First-principles data

## NbMoN₂ in P3m1, neutral oxygen interstitial, 32-atom cell, from the pure elements
DFT (PBE) results
formation energy: 3.85 eV

## Ge₅Si₇ in Cm, neutral silicon-site vacancy (site 5 of 7), 36-atom cell, Si-rich
DFT (PBEsol) results
formation energy: 2.95 eV

## ordered AgTiSi₀.₅Ge₀.₅ in Pmn2₁, neutral silicon-on-silver antisite defect (next to 2 Ag, 3 Ge, 1 Si and 6 Ti), 24-atom cell, from the pure elements
PET-OMat-S (machine-learned potential) results
formation energy: 0.32 eV

## BiSb7 in R3m, neutral Bi-on-Sb antisite (site 3 of 3), 32-atom cell, Sb-rich
r2SCAN meta-GGA results
formation energy: 0.01 eV

## Cu2InGaO4 in P-3m1, neutral Ga vacancy, 32-atom cell, from the pure elements
MACE-MPA-0 (machine-learned potential) results
formation energy: 5.65 eV

## CdTe in P3m1, neutral cadmium-on-tellurium antisite defect, 36-atom cell, Cd-rich
DFT (PBE) results
remark: doubtful
formation energy: 1.92 eV

## HfSn₂GeO₈ in Immm, neutral tin-site vacancy, 24-atom cell, from the pure elements
DFT (PBEsol) results
formation energy: 11.41 eV

## TiSnS3Se in P3m1, neutral S vacancy (site 2 of 3), under +1.6% of biaxial strain in the (0001) plane, 24-atom cell, from the pure elements
r2SCAN meta-GGA results
remark: doubtful: it includes the strain energy of another functional's geometry
formation energy: 2.60 eV

## InAl₅As₆ in P3m1, neutral aluminum-site vacancy (site 3 of 5), 48-atom cell, from the pure elements
DFT-LDA results
formation energy: 4.00 eV

## Mg2GeSiN4 in Pc, neutral Ge-on-Mg antisite (site 2 of 2), 32-atom cell, from the pure elements
r2SCAN meta-GGA results
remark: doubtful: it includes the strain energy of another functional's geometry
formation energy: 4.56 eV

## BaZnAsF in P4/nmm, neutral zinc-site vacancy, 32-atom cell, from the pure elements
DFT (PBE) results
remark: doubtful
formation energy: 1.64 eV

## TiAlC₂ in R3̄m, neutral titanium-on-aluminum antisite defect, 28-atom cell, from the pure elements
DFT (PBE) results
formation energy: -2.52 eV

## MoCrC₂ in P6₃/mmc, neutral carbon-site vacancy, 32-atom cell, from the pure elements
r2SCAN+rVV10 results
remark: doubtful: it includes the strain energy of another functional's geometry
formation energy: 1.16 eV

## Sn₂PtS₆ in P3̄m1, neutral platinum-site vacancy, 36-atom cell, from the pure elements
rev-vdW-DF2 results
remark: doubtful: it includes the strain energy of another functional's geometry
formation energy: 3.78 eV

## ordered In₀.₂Ga₀.₈Sb in Cm, neutral antimony-site vacancy (site 2 of 5), 30-atom cell, from the pure elements
r2SCAN meta-GGA results
remark: doubtful: it includes the strain energy of another functional's geometry
formation energy: 3.10 eV

## TiWMoC₂ in R3m, neutral hydrogen interstitial, 35-atom cell, from the pure elements
DFT (PBEsol) results
formation energy: -0.52 eV

## ZrSiTe in P4/nmm, neutral Zr vacancy, 24-atom cell, from the pure elements
r2SCAN meta-GGA results
remark: doubtful: it includes the strain energy of another functional's geometry
formation energy: 4.42 eV

## ordered Sn₀.₃Si₀.₇ in Cm, neutral tin-site vacancy (site 3 of 3), 30-atom cell, Sn-rich
r2SCAN+rVV10 results
remark: doubtful: it includes the strain energy of another functional's geometry
formation energy: 3.15 eV

## HfNiSi in I4̄m2, neutral nickel interstitial, under -0.75% of biaxial strain in the (001) plane (on the ordered crystal's own axes), 24-atom cell, from the pure elements
PBE+rVV10L results
remark: doubtful: it includes the strain energy of another functional's geometry
formation energy: 0.48 eV

## Si₂CGe in P4̄m2, neutral germanium-site vacancy, 32-atom cell, from the pure elements
PET-OMat-S (machine-learned potential) results
formation energy: -1.20 eV

## ordered W₀.₂₅Mo₀.₇₅Se₂ in Pmm2, neutral tungsten-on-molybdenum antisite defect (site 1 of 3), 24-atom cell, from the pure elements
MACE-MPA-0 (machine-learned potential) results
remark: doubtful: it includes the strain energy of another functional's geometry
formation energy: 0.40 eV

## InAlO₃ in P6₃/mmc, neutral aluminum-site vacancy, 30-atom cell, from the pure elements
DFT-LDA results
remark: doubtful: it includes the strain energy of another functional's geometry
formation energy: 12.57 eV

## ordered Sc₀.₅In₀.₂₅Ga₀.₂₅N in R3̄m, neutral scandium-site vacancy, 32-atom cell, from the pure elements
r2SCAN meta-GGA results
remark: doubtful
formation energy: 9.38 eV

## TaWMo₂P₄ in Amm2, neutral tungsten-on-molybdenum antisite defect (site 1 of 2), 24-atom cell, from the pure elements
r2SCAN meta-GGA results
remark: doubtful: it includes the strain energy of another functional's geometry
formation energy: 0.48 eV